{"compound": "amorphous Si3N4 with 4.3 NH2 and 4.3 NH per nm²", "system": "reaction Mo(CO)6 → Mo(CO)5* + CO at a full inhibitor layer of CF3COOH (bound by CF3COOH + NH2* → C2O2F3* + NH3; 3.4 per nm²), 1.16 nm² cell, gas at 10 Pa", "method": "transition-state theory on ωB97M-V//r2SCAN+rVV10", "remark": "not checked against measurements; from a constrained structure, not a true saddle; its edge-sharing tetrahedra may be unusually reactive; one patch of a glass that a learned potential made; the slab has a lower form; with estimated vibrations", "log10 of the rate constant from the adsorbed state in s⁻¹ at 250 °C": -4.5}
{"compound": "bare Ru(0001)", "system": "reaction BuSH → C4H9S* + H* (by C-H scission; BuSH = butanethiol), 1.01 nm² cell, gas at 10 Pa", "method": "transition-state theory on optB88-vdW//r2SCAN+rVV10", "remark": "r2SCAN+rVV10 missed its lab check on sticking probabilities; with estimated vibrations", "log10 of the rate constant from the adsorbed state in s⁻¹ at 250 °C": 7.2}